DFT results

Cd7ZnTe8 (F-43m), holes by HSE06 + spin-orbit coupling → thermoelectric power (TEP) at 300 K with doping of 1e+18 per cubic centimetre 468 μV K⁻¹, thermoelectric power (TEP) at 300 K with doping of 1e+19 per cubic centimetre 274 μV K⁻¹, thermoelectric power (TEP) at 300 K with doping of 1e+20 per cubic centimetre 107 μV K⁻¹, thermoelectric power (TEP) at 300 K with doping of 1e+21 per cubic centimetre 28 μV K⁻¹
Nb4SnBa6O18 (R-3m, No. 166) by r²SCAN → upper limit of the phonon spectrum 853 cm-1, frequency of the uppermost LO branch as q → 0 853 cm-1, ⟨ω_ph⟩ 309 cm-1, Debye temperature from the mean lattice vibrational frequency 592 K, maximum phonon gap width Δω_max 42 cm-1, zero-point energy (ZPE) 57.4 meV/atom